Simulation summary

SG4 predicts that PdPt3Au2Zn2 (space group I4mm) (remark: doubtful: it includes the strain energy of another functional's geometry) has an E$_{mix}$ (ref. Pd$_2$AuZn and Pt$_2$AuZn, both P4/mmm) of -0.337 meV per atom.